## dimer-reconstructed Si(100)-(2×1) surface with each dimer atom capped by one Cl, etch step (*Si)SiCl3 + Br(g) → *Si• + SiBrCl3(g) (Br• breaking the last Si-Si back bond; once the site has reacted with 2 Cl2), 1.18 nm² surface cell
RPBE//r2SCAN+rVV10 results
remark: r2SCAN+rVV10 missed its lab check on barriers; a lower path may exist; includes the strain of a crowded layer; semilocal DFT tends to lower or remove radicals' barriers
energy barrier from the adsorbed state: 0.62 eV

## (101) surface of α-cristobalite SiO2 with 4.9 Q³ silanols per nm², reaction O-In(acac)2* + H2O → O-In(OH)(acac)* + Hacac (co-reactant's ligand exchange; following O-H* + In(acac)3 → O-In(acac)2* + Hacac; the grafted In is bonded to one O and one OH of the surface), 1.63 nm² supercell
RPBE//r2SCAN+rVV10 results
remark: r2SCAN+rVV10 missed its lab check on barriers; a higher saddle may lie on the way; a lower path may exist
reaction barrier with respect to the adsorbed initial state: 0.61 eV
ΔE_TS (vs. separated reactants): 0.29 eV
reverse activation barrier E_a,r with respect to the adsorbed products: 0.05 eV

## Ge(111) capped by a monolayer of Br, one on each topmost Ge, etch step (*Ge)3GeBr + H2O(g) → (*Ge)3Ge(OH) + HBr(g) (H2O replacing Br), 1.25 nm² surface cell
HSE06-D3(BJ)//r2SCAN+rVV10 results
remark: r2SCAN+rVV10 missed its lab check on barriers
energy barrier from the adsorbed state: 1.39 eV
ΔE_TS (relative to the separated reactants): 1.25 eV
reverse barrier height referenced to the adsorbed products: 0.76 eV
highest overall barrier between any state and a later state, with the desorption step counted: 1.39 eV

## β-Si3N4(0001) at surface densities of 6.0 F nm⁻² and 6.0 NH nm⁻², etch step (*N)SiF3 + HCl(g) → *NH + SiClF3(g) (HCl breaking the last Si-N back bond; once the site has reacted with 2 HF), 1.50 nm² surface cell
HSE06-D3(BJ)//r2SCAN+rVV10 with a CCSD(T) cluster correction results
remark: r2SCAN+rVV10 missed its lab check on barriers
activation energy E_a with respect to the adsorbed reactant state: 1.59 eV
ΔE_TS vs. isolated reactants: 1.31 eV
reverse activation barrier with respect to the adsorbed final state: 1.83 eV